Calculated properties

Task: estimate the WC result for the (001) surface plane of MoCo2 [Cmcm, #63] (slab thickness = 8.2 Å) (remark: doubtful: it includes the strain energy of another functional's geometry).
Answer: surface energy 3.07 J m-2

Q: What does DFT-LDA give for the point defect Yb_Ba in BaCrS3 [P63/mmc, #194] (doped with 25% ytterbium) (remark: 4f moments left out)?
A: The average DOS within approximately ±0.4 eV of the Fermi level is 0.539 states/eV per atom, the spin polarization ratio near the Fermi energy is 51.21 %, the total magnetization of the cell is 7.41 μ_B and the largest local spin magnetic moment μ_spin is 1.757 μ_B.

Task: estimate the MACE-MPA-0+D3(BJ) (machine-learned potential) result for Mo3S5Te [Cm, #8].
Answer: bulk modulus B0 65 GPa

Task: estimate the DFT (PBEsol) result for Mo8C3P [P422].
Answer: average DOS within approximately ±0.4 eV of the Fermi level 0.669 states/eV per atom

Q: What does DFT (r2SCAN) give for the (11-20) surface plane of ordered In0.5Ga0.5O [R-3m, #166] (slab thickness = 4.5 Å)?
A: The mean nearest-neighbour distance is 1.956 Å, the slab thickness d between the centres of the outermost atoms is 3.130 Å and the minimum interatomic distance is 1.812 Å.

Q: What does DFT (r2SCAN) give for Cu3ZnAl2 [Imma]?
A: The a-axis lattice constant is 4.164 Å, the unit-cell edge length b is 5.841 Å, the c-axis lattice parameter is 12.53 Å, the mass density is 6.757 g/cm³, the mean nearest-neighbour distance is 2.539 Å and the minimum interatomic distance is 2.534 Å.

Q: What does hybrid DFT (HSE06) give for the point defect C_N in RaHN [I4mm, #107] (sublattice concentration 1/8)?
A: The theoretical gap between the highest occupied and lowest unoccupied levels is 0.000 eV, the total magnetization of the cell is 1 μ_B and the largest local spin magnetic moment μ_spin is 0.403 μ_B.

Task: estimate the mBEEF result for the (11-20) surface plane of V2AlC [R3m, #160] (slab thickness = 8.6 Å).
Answer: WF 3.88 eV

Q: What does DFT (PBEsol) give for BaSr2Mg2In2 [R-3m, #166]?
A: The bulk modulus B0 is 23 GPa.

Task: estimate the hybrid DFT (HSE06) result for ordered In0.875Ga0.125P0.875Sb0.125 [Cm, #8].
Answer: theoretical maximum bandgap in the neighbourhood of the Fermi energy 0.527 eV and theoretical gap between the highest occupied and lowest unoccupied levels 0.527 eV

Q: What does DFT (PBEsol) give for ordered In0.5Ga1.5NSb [R3m, #160]?
A: The bulk modulus B0 is 72 GPa.

Q: What does DFT (r2SCAN) give for a neutral Ga vacancy (next to 2 Ga and 8 Ti) in Ti5Ga3 [C2/c] (32-atom cell, Ga-rich)?
A: The E_form is 2.57 eV.